Calculations on t-ZrO2:Gd (P42/nmc) with 6.25% Gd on the cation sublattice and 1.56% charge-compensating V_O on the O sublattice (film constrained in plane to the (001) net of the polar phase, biaxially strained by -2%, own lowest-energy orientation, alloy modeled by one Zr30Gd2O63 SQS) with r²SCAN (remark: not checked against measurements; 4f levels left out) yield a computed band gap (counting any defect levels) of 4.48 eV. Calculations on Ce-substituted Hf0.5Zr0.5O2 (monoclinic, P21/c) with a Ce cation fraction of 3.12% (zero external stress, random alloy modelled by one Zr16Hf15CeO64 SQS) with HSE06 on r2SCAN+rVV10 geometries (remark: not checked against measurements) yield a computed band gap (counting any defect levels) of 4.11 eV. Calculations on HfO2 with vanadium on 12.5% of its cation sites and charge-compensating vacancies on 3.12% of its cation sites, in the polar orthorhombic Pca2_1 phase (zero external stress, random alloy modelled by one Hf27V4O64 SQS) with r2SCAN+rVV10 (remark: not checked against measurements) yield a computed band gap (counting any defect levels) of 2.27 eV. With LDA, we obtain for Sr3Zr2O7 (Cmc21, No. 36) (remark: this method missed its lab check) a computed band gap of 3.80 eV. Calculations on La/Al co-substituted Sr2TiO4 (Ruddlesden-Popper phase, 1 La replacing Sr and 1 Al replacing Ti in 4 f.u.) (minimum-energy arrangement among those tried, cell and ions relaxed to zero stress, Pmm2) with DD-PBE0 on r2SCAN+rVV10 geometries (remark: not checked against measurements) yield a computed band gap of 3.74 eV. Calculations on α-PbO2-like TiO2 with Sn occupying 6 of the Ti sites in 8 formula units (one quasi-random cell, stress-free, space group Pc) with HSE06 on r2SCAN+rVV10 geometries (remark: not checked against measurements; the α-PbO2-type cell's phonons weren't tested) yield a computed band gap of 4.22 eV. With HSE06 on r2SCAN+rVV10 geometries, we obtain for a bilayer of α-In2Se3-type In2S3 (fourfold side up) on α-In2Se3-type In2S3 (fourfold side down) in AbBcA BcAaB stacking (stacking listed bottom to top, anions in uppercase) (remark: not checked against measurements) a computed band gap of 1.91 eV. With HSE06 on r2SCAN+rVV10 geometries, we obtain for a stack of MoSe2, WSe2 and MoSe2 (bottom to top) in AbA BcB CaC stacking (sites lettered from the bottom, anions in capitals, strained to a common lattice) (remark: not checked against measurements) a computed band gap of 1.52 eV. Calculations on polar orthorhombic Hf0.5Zr0.5O2 (space group 29) with cation-site Sb at 12.5% and compensating O vacancies on 3.12% of the O sublattice (zero external stress, random alloy modelled by one Hf14Zr14Sb4O62 SQS) with r2SCAN+rVV10 (remark: not checked against measurements) yield a computed band gap (counting any defect levels) of 2.69 eV. With r²SCAN, we obtain for the tetragonal polymorph of HfO2 (P42/nmc) with 6.25% of its cation sites taken by Lu and 6.25% by Ta (zero external stress, random alloy modelled by one Hf28Lu2Ta2O64 SQS) (remark: not checked against measurements; the tetragonal cell is distorted, and is tetragonal only on average) a computed band gap (counting any defect levels) of 4.38 eV. With HSE06 on r2SCAN+rVV10 geometries, we obtain for wurtzite AlN with Zn on 8.33% of the cation sites and Hf on 8.33% of the cation sites ((0001) film at -3% biaxial strain, one quasi-random Al40Zn4Hf4N48 cell) (remark: this method missed its lab check) a computed band gap (counting any defect levels) of 3.67 eV. With HSE06 on r2SCAN+rVV10 geometries, we obtain for polar orthorhombic (Pca21) ZrO2 with Y on 6.25% of the cation sites and compensating vacancies on 1.56% of the O sites ((111) film at -2% biaxial strain, one quasi-random Zr30Y2O63 cell) (remark: not checked against measurements) a computed band gap (counting any defect levels) of 4.80 eV. With HSE06 on r2SCAN+rVV10 geometries, we obtain for monoclinic (P21/c) HfO2 with Ba on 6.25% of the cation sites and compensating vacancies on 3.12% of the O sites (clamped to the polar phase's (001) plane at +2% biaxial strain, in its own lowest orientation, one quasi-random Hf30Ba2O62 cell) (remark: not checked against measurements; the monoclinic phase is strongly distorted) a computed band gap (counting any defect levels) of 5.20 eV. With HSE, we obtain for wurtzite AlN with Ca on 8.33% of the cation sites and Hf on 8.33% of the cation sites (stress-free, one quasi-random Al40Ca4Hf4N48 cell) (remark: this method missed its lab check) a computed band gap (counting any defect levels) of 3.73 eV. Calculations on polar orthorhombic ZrO2 (space group 29) with cation-site Sc at 6.25% and compensating O vacancies on 1.56% of the O sublattice ((001) film with ε_xx = ε_yy = -2% in the film plane, one Zr30Sc2O63 SQS supercell, homogeneous reversal, former spacer layers carrying the polarization afterwards and former polar layers acting as spacers) with HSE06 on r2SCAN+rVV10 geometries yield a computed band gap (at the transition state) of 5.28 eV. Calculations on the 90° H-T (head-to-tail) DW with wall plane (011) in Zr0.75Hf0.25O2 (Pca2_1, No. 29) (a twin that exchanges b and c, by the operation (-a,c,b), cations ordered with one Hf in each 12-atom cell) with r2SCAN+rVV10 (remark: not checked against measurements) yield a computed band gap (of a single domain, on the supercell's k-mesh) of 4.46 eV, a computed band gap (with the walls, on the supercell's k-mesh) of 4.08 eV, a valence band edge relative to a single domain's of 0.09 eV, a conduction band edge relative to a single domain's of -0.29 eV and a size of the potential step across the wall of 0.34 eV.